Calculated properties

Q: What does PBE+D3(BJ) give for TaMoS4 in P-6m2?
A: The lowest optical phonon at the zone centre (negative if imaginary) is 27.25 cm⁻¹.

Q: What does DFT-PBE give for ordered LiZn0.5Cd0.5P in P-4m2 (ε = +2% along [100], all other strain components zero)?
A: The lowest optical phonon at the zone centre (negative if imaginary) is 81.56 cm⁻¹.

Q: What does DFT-PBEsol give for HfSe2 in I41/amd?
A: The lowest optical phonon at the zone centre (negative if imaginary) is -44.76 cm⁻¹.

Task: estimate the PET-OMat-S+D3(BJ) (machine-learned potential) result for HfTiCl8 in P2.
Answer: lowest optical phonon at the zone centre (negative if imaginary) 43.54 cm⁻¹

Q: What does PET-OMat-S (machine-learned potential) give for Al8CrW in C2/m?
A: The lowest optical phonon at the zone centre (negative if imaginary) is 92.14 cm⁻¹.

Task: estimate the DFT-PBE result for a free-standing 2D crystal of WS2 (uniaxial strain εxx = +1.5%, x ∥ shortest lattice vector).
Answer: lowest optical phonon at the zone centre (negative if imaginary) 283.5 cm⁻¹

Task: estimate the DFT-PBEsol result for Ir2MgGe in Fm-3m.
Answer: lowest optical phonon at the zone centre (negative if imaginary) 142.0 cm⁻¹

Task: estimate the DFT-PBEsol result for NbTl3Se4 in I-43m.
Answer: lowest optical phonon at the zone centre (negative if imaginary) 28.04 cm⁻¹, mean electronic relative permittivity 8.966, long-wavelength refractive index (mean over directions) 2.994 and birefringence (extraordinary less ordinary index) 0.000

Task: estimate the SevenNet-l3i5 (machine-learned potential) result for NbZrSr2O6 in P4/mmm.
Answer: lowest optical phonon at the zone centre (negative if imaginary) -36.27 cm⁻¹

Task: estimate the DFT-PBE result for PbGeC2 in P-4m2 (+1% uniaxial deformation along [110]).
Answer: lowest optical phonon at the zone centre (negative if imaginary) 127.1 cm⁻¹

Task: estimate the PET-OMat-S (machine-learned potential) result for Co2Al13Pb in Amm2.
Answer: lowest optical phonon at the zone centre (negative if imaginary) -48.42 cm⁻¹

Q: What does DFT (r2SCAN) give for NiSi2 in Fm-3m (-1% uniaxial deformation along [001])?
A: The lowest optical phonon at the zone centre (negative if imaginary) is 318.5 cm⁻¹.

Task: estimate the SevenNet-l3i5 (machine-learned potential) result for Sn2HfSiO8 in P2/m.
Answer: lowest optical phonon at the zone centre (negative if imaginary) 87.73 cm⁻¹

Task: estimate the PET-OMat-S (machine-learned potential) result for Sn3S2Se in Immm (lattice parameters set to Pb3S2Se values).
Answer: lowest optical phonon at the zone centre (negative if imaginary) -100.2 cm⁻¹

Task: estimate the PET-OMat-S (machine-learned potential) result for Sc4YN5 in R-3m.
Answer: lowest optical phonon at the zone centre (negative if imaginary) 109.3 cm⁻¹

Q: What does PET-OMat-S (machine-learned potential) give for ZnO in F-43m (-0.5% biaxial strain in the (111) plane)?
A: The lowest optical phonon at the zone centre (negative if imaginary) is 365.8 cm⁻¹.

Task: estimate the MACE-MPA-0 (machine-learned potential) result for HfP2S6 in Fdd2.
Answer: lowest optical phonon at the zone centre (negative if imaginary) 26.44 cm⁻¹

Q: What does revPBE give for beta-AlLi in Fd-3m (under biaxial strain of +0.75% in the (001) plane)?
A: The lowest optical phonon at the zone centre (negative if imaginary) is 265.2 cm⁻¹.

Task: estimate the PET-OMat-S+D3(BJ) (machine-learned potential) result for AlSc5N6 in P4/mmm.
Answer: lowest optical phonon at the zone centre (negative if imaginary) -67.19 cm⁻¹

Q: What does DFT-PBEsol give for ordered Hg0.5Zn0.5Se0.5Te0.5 in P3m1 (lattice parameters set to CdZnSeTe values)?
A: The lowest optical phonon at the zone centre (negative if imaginary) is 29.80 cm⁻¹.

Q: What does DFT (LDA) give for wurtzite BP in P63mc (+0.5% biaxial strain in the (0001) plane)?
A: The lowest optical phonon at the zone centre (negative if imaginary) is 217.3 cm⁻¹.

Q: What does DFT-PBE give for a free-standing 2D crystal of ordered Bi2Se1.5Te1.5?
A: The lowest optical phonon at the zone centre (negative if imaginary) is 31.86 cm⁻¹.

Task: estimate the DFT-PBEsol result for hexagonal close-packed Pd.
Answer: lowest optical phonon at the zone centre (negative if imaginary) 72.17 cm⁻¹

Q: What does PET-OMAD-S (machine-learned potential) give for CSi3 in P-4m2?
A: The lowest optical phonon at the zone centre (negative if imaginary) is 211.8 cm⁻¹.